bond-breaking step RhCl(CO)2* → Rh(CO)2* + chlorine adatom on rhodium (211) with a preadsorbed CO density of 7.5 nm⁻², 1.07 nm² surface supercell by harmonic transition-state theory on r²SCAN+rVV10//rev-vdW-DF2 (remark: the same calculation in rev-vdW-DF2 missed its lab check on clean surfaces' barriers; any barrier to entering the layer is left out; the slab's lower magnetic state isn't used; may be too fast, as any rise to the separated fragments isn't counted) → log10 of the reactive sticking probability at 300 °C, assuming no blocking by the layer 0.0